Computed values

- one additional K atom in an H-free amorphous SiOC network with 9% C, charge state +1, E_F at midgap, averaged over the lowest-energy site of each cell: DD-PBE0 on r2SCAN geometries (remark: not checked against measurements; the glass is a bond-switching model) solution energy (against a free K atom) -3.31 eV